First-principles data

α-quartz SiO2(0001) with 9.7 geminal silanols per nm², etch step (*O)2SiF2 + MeOH(g) → (*O)SiF2(OCH3) + *OH (MeOH breaking the Si-O back bond), 1.44 nm² cell by transition-state theory on HSE06-D3(BJ)//r²SCAN+rVV10 with a CCSD(T) cluster correction (remark: r2SCAN+rVV10 missed its lab check on barriers; a higher saddle may lie on the way) -> log10 of the rate of crossing the barrier in s⁻¹ (from the gas at 1 Torr, per free site, 250 °C) -6.0, log10 of the rate of crossing the barrier in s⁻¹ (from the gas at 1 Torr, per free site, 600 °C) -3.1, log10 of the rate constant of crossing the barrier in s⁻¹ (from the adsorbed state, 25 °C) -12.2, log10 of the rate constant of crossing the barrier in s⁻¹ (from the adsorbed state, 250 °C) -2.1, log10 of the rate constant of crossing the barrier in s⁻¹ (from the adsorbed state, 600 °C) 3.2
clean germanium (001) 2×1 surface under an equibiaxial in-plane strain of −3.0%, reaction GeH4(g) → GeH3* + H* (dissociative adsorption) at the two atoms of one dimer (bare Ge and bare Ge), lateral cell area of 2.41 nm² by transition-state theory on HSE06-D3(BJ)//r²SCAN+rVV10 (remark: r2SCAN+rVV10 missed its lab check on barriers) -> log10 of the rate of crossing the barrier in s⁻¹ (from the gas at 1 Torr, per free site, 300 °C) 0.4, log10 of the rate of crossing the barrier in s⁻¹ (from the gas at 1 Torr, per free site, 400 °C) 0.8, log10 of the rate of crossing the barrier in s⁻¹ (from the gas at 1 Torr, per free site, 500 °C) 1.2, log10 of the rate constant of crossing the barrier in s⁻¹ (from the adsorbed state, 300 °C) 6.1, log10 of the rate constant of crossing the barrier in s⁻¹ (from the adsorbed state, 400 °C) 7.0, log10 of the rate constant of crossing the barrier in s⁻¹ (from the adsorbed state, 500 °C) 7.7
Si(111) with one H bonded to every outermost Si atom, etch step (*Si)3SiH + HCl(g) → (*Si)2SiHCl + *SiH (HCl breaking the Si-Si back bond), A = 1.15 nm² per surface cell by transition-state theory on ωB97M-V//r²SCAN+rVV10 with a CCSD(T) cluster correction (remark: r2SCAN+rVV10 missed its lab check on barriers) -> log10 of the rate of crossing the barrier in s⁻¹ (from the gas at 1 Torr, per free site, 25 °C) -28.8, log10 of the rate of crossing the barrier in s⁻¹ (from the gas at 1 Torr, per free site, 250 °C) -15.1, log10 of the rate of crossing the barrier in s⁻¹ (from the gas at 1 Torr, per free site, 600 °C) -7.6, log10 of the rate constant of crossing the barrier in s⁻¹ (from the adsorbed state, 25 °C) -21.7
H-terminated Si(001)-(2×1) except at the reaction site, reaction Si2H6(g) → SiH3* + SiH3* (dissociative adsorption) at neighbouring atoms of two dimers in one row (bare Ge and bare Ge), lateral cell area of 2.36 nm² by transition-state theory on r²SCAN+rVV10 (remark: this method missed its lab check on barriers) -> log10 of the rate of crossing the barrier in s⁻¹ (from the gas at 1 Torr, per free site, 400 °C) 1.8, log10 of the rate of crossing the barrier in s⁻¹ (from the gas at 1 Torr, per free site, 600 °C) 1.8, log10 of the rate of crossing the barrier in s⁻¹ (from the gas at 1 Torr, per free site, 800 °C) 1.8, log10 of the rate of crossing the barrier in s⁻¹ (from the gas at 1 Torr, per free site, 1000 °C) 1.9, log10 of the rate constant of crossing the barrier in s⁻¹ (from the adsorbed state, 400 °C) 9.1, log10 of the rate constant of crossing the barrier in s⁻¹ (from the adsorbed state, 600 °C) 9.6
(0001)-oriented β-Si3N4 covered by NH2 and NH species at respective areal densities of 6.0 and 6.0 per nm², etch step (*N)2(*NH)SiCl + HF(g) → (*N)2(*NH)SiF + HCl(g) (HF replacing Cl), 1.50 nm² slab model by transition-state theory on HSE06-D3(BJ)//r²SCAN+rVV10 (remark: r2SCAN+rVV10 missed its lab check on barriers) -> log10 of the rate of crossing the barrier in s⁻¹ (from the gas at 1 Torr, per free site, 25 °C) -15.4, log10 of the rate of crossing the barrier in s⁻¹ (from the gas at 1 Torr, per free site, 250 °C) -7.3, log10 of the rate of crossing the barrier in s⁻¹ (from the gas at 1 Torr, per free site, 600 °C) -3.0, log10 of the rate constant of crossing the barrier in s⁻¹ (from the adsorbed state, 25 °C) -13.1, log10 of the rate constant of crossing the barrier in s⁻¹ (from the adsorbed state, 250 °C) -2.0, log10 of the rate constant of crossing the barrier in s⁻¹ (from the adsorbed state, 600 °C) 3.9